1. elementary step AlFI* + * → AlI* + F* on Al3Ta(110) with Al termination: RPBE//rev-vdW-DF2 (remark: this method puts whole depositions too far uphill; the surface itself rearranges) ΔE_rxn (species adsorbed separately) 0.60 eV
2. Cu(111) (clean surface), reaction MoCp2H2 → MoH(C5H5)2* + H* (MoCp2H2 = bis(cyclopentadienyl)dihydridomolybdenum), 0.88 nm² cell: RPBE//r2SCAN+rVV10 (remark: not checked against measurements) ΔE_rxn (separated reactants → adsorbed products) 0.95 eV
3. the reaction SiHBr* → SiH* + Br* on Mo(321): optB88-vdW//rev-vdW-DF2 (remark: not checked against measurements) ΔE_rxn (species adsorbed separately) -1.22 eV
4. the reaction SiH2Cl2* → SiH2Cl* + Cl* on Rh(211): rev-vdW-DF2 (remark: not checked against measurements; a bond is so stretched that an adsorbate may be little more than its pieces) ΔE_rxn (species adsorbed separately) -2.21 eV
5. SiClN(C(CH3)(NCH3))(CH3)* → SiN(C(CH3)(NCH3))(CH3)* + Cl* on the Ni-terminated δ-Ni2Si(100) surface (b < a < c): rev-vdW-DF2 (remark: not checked against measurements; the surface itself rearranges) ΔE_rxn (species adsorbed separately) -0.11 eV
6. reaction TaI* → Ta* + I* on N-terminated ε-TaN(10-11): RPBE//rev-vdW-DF2 (remark: this method puts whole depositions too far uphill) ΔE_rxn (species adsorbed separately) 0.58 eV
7. unpassivated TiN(100) surface, reaction Hf(NEtMe)4 → Hf(NEtMe)3* + NEtMe* (dissociative adsorption), 1.16 nm² cell: r2SCAN+rVV10 (remark: not checked against measurements) product energy referenced to the separated reactants -2.41 eV, energy of reaction from isolated reactants to product, at the best site identified -2.64 eV
8. amorphous MoO3 with an OH density of 4.1 nm⁻², as a model of native Mo oxide, reaction Hf(NMe2)4 → Hf(NMe2)3* + NMe2* (Hf(NMe2)4 = tetrakis(dimethylamido)hafnium) at a full inhibitor layer of (dimethylamino)trimethylsilane (bound by SiMe3(NMe2) + H* → SiC3H9* + C2H7N; 2.7 per nm²), 1.46 nm² cell: rev-vdW-DF2//r2SCAN+rVV10 (remark: not checked against measurements; a surface atom is drawn up, over an unknown barrier; one patch of a glass that a learned potential made) ΔE_rxn (separated reactants → adsorbed products) -0.36 eV
9. amorphous Si3N4 with 4.3 NH2 and 4.3 NH per nm², reaction N-H* + MoO2Cl2 → N-MoO2Cl* + HCl at a full inhibitor layer of CF3C2H4SH (bound by CF3C2H4SH + NH2* → C3H4SF3* + NH3; 3.4 per nm²), 1.16 nm² cell: ωB97M-V//r2SCAN+rVV10 (remark: not checked against measurements; its edge-sharing tetrahedra may be unusually reactive; one patch of a glass that a learned potential made; the slab has a lower form) ΔE_rxn (separated reactants → adsorbed products) 0.72 eV
10. surface reaction Mo(NH)(OH)(ads) → MoO(NH)(ads) + H(ads) on the Mo/N-terminated (001) plane of β-Mo2N: rev-vdW-DF2 (remark: this method puts whole depositions too far uphill) ΔE_rxn (species adsorbed separately) -0.61 eV
11. the reaction SiH3SiH2* → SiH3* + SiH2* on Co/Si-terminated CoSi(100): optB88-vdW//rev-vdW-DF2 (remark: not checked against measurements) ΔE_rxn (species adsorbed separately) 0.35 eV
12. a-SiO2 (4.1 OH/nm²), reaction O-[C3H9Si]* + Ru(EtCp)2 → O-Ru(EtCp)* + [C3H9Si]EtCp (Ru(EtCp)2 = bis(ethylcyclopentadienyl)ruthenium) at a full inhibitor layer of (diethylamino)trimethylsilane (bound by SiMe3(NEt2) + H* → SiC3H9* + C4H11N; 2.8 per nm²), less one molecule per cell,, 1.45 nm² cell: optB88-vdW//r2SCAN+rVV10 (remark: not checked against measurements; one patch of a glass that a learned potential made; the slab has a lower form) ΔE_rxn (separated reactants → adsorbed products) 2.37 eV, reaction energy to the fully separated products, referenced to the separated reactants 3.40 eV